Calculated properties

ZnTe, interstitial Fe atom (Fe_i) by r2SCAN+rVV10 => minimum Fe–Zn interatomic distance in charge state +2 2.76 angstrom, minimum Fe–Zn interatomic distance in charge state +1 2.68 angstrom